Computed values

## SrLa2AlO (P4/mmm)
r²SCAN+rVV10 results
worst-axis resistivity scaling figure of merit ρ0 × λ: 35.3 ×10⁻¹⁶ Ω m²

## Ni8SbSc3 (R3m)
DFT-r2SCAN results
worst-axis resistivity scaling figure of merit ρ0 × λ: 23.3 ×10⁻¹⁶ Ω m²